Simulation summary

Q: What does r2SCAN+rVV10 give for La4SbTe2 (I-42d)?
A: The cell volume per atom is 31.8 Å3/atom.

Q: What does PBEsol, with the gap widened to HSE06's give for Li2BaSnTe4 (I-42m)?
A: The ε∞ (scissor-corrected to the HSE06 gap) is 6.5 and the total (electronic + ionic) dielectric constant with the gap shifted to that of HSE06 is 11.2.

Q: What does r2SCAN+rVV10 give for Ca2BiO4 (Pbam)?
A: The cell volume per atom is 14.1 Å3/atom.

Q: What does r2SCAN+DMFT at 600 K with a fixed double counting give for FeSi-type manganese monosilicide?
A: The electronic thermal conductivity at 600 K from DMFT is 8.02 W/(m·K).

Q: What does r²SCAN give for the (10-11) face of BaSrBiSbO6 (R3) (remark: perhaps lowered by a distortion)?
A: The surface energy γ is 0.79 J m-2.

Q: What does r2SCAN+rVV10 give for the (10-11) surface of Ge2Te3 (P-3m1)?
A: The surface energy γ is 0.42 J m-2.

Task: estimate the phonons alone in r2SCAN, at 300 K result for BaZn3Al2 (Cmcm).
Answer: electron MFP at 300 K (r²SCAN, incl. SOC correction if any) 7.6 nm and phonon-limited electrical resistivity at 300 K 36.27 micro-ohm cm

Task: estimate the Boltzmann equation in the hybrid HSE06 result for Li2VF5 (C2/c).
Answer: avg. phonon linewidth/frequency (300 K, BTE, HSE06) 11.21 %

Task: estimate the r2SCAN+rVV10 result for K2AsTe3 (P2_1/c).
Answer: cell volume per atom 37.6 Å3/atom

Task: estimate the Slack's formula on r2SCAN's elastic constants result for Zn2PI (I-42d).
Answer: κ_lat at 300 K from Slack's equation 2.34 W/(m·K)

Q: What does r2SCAN with the coupling to phonons give for Hf3TiN4 (R-3m)?
A: The linear specific heat coefficient at the r2SCAN level is 11.24 mJ/(mol K²).

Task: estimate the r²SCAN result for La4Mg3Al (R-3m).
Answer: cell volume per atom 30.3 Å3/atom

As measured, LuGaO3 (phase not stated) has a density of 8.8 g/cm³.
Q: What does HSE give for perovskite LuGaO3 (Pnma)?
A: The computed lowest direct bandgap is 5.72 eV, the bandgap calculated with spin–orbit coupling (SOC) is 5.69 eV, the density is 9.08 g/cc and the E_hull (compound itself excluded from the hull) is 48 meV atom⁻¹.

Q: What does r2SCAN+U give for the (1 1 -2) face of Ba3MoO6 (P2_1/c)?
A: The surface energy γ is 0.66 J m-2.

Q: What does phonons at Γ and the response to a field (r2SCAN) give for Ga2AlTe3 (C2/m) (temperature: 600, bands: hse06, carriers: holes, doping: 19)?
A: The static permittivity entered in the AMSET transport calculation is 9.2 and the effective POP energy is 24 meV.

Task: estimate the r2SCAN with independent particles and HSE06's gap result for chalcopyrite In0.5Ga0.5P (gap: HSE06, wavelength: 589, thickness: 500).
Answer: variation of the optical absorption onset with polarisation 0.02 eV, α at λ = 589 nm 0.00 per μm, theoretical maximum solar cell efficiency for a film 500 nm thick 16.1 % and high-frequency dielectric constant ε∞ in the independent-particle approximation 8.89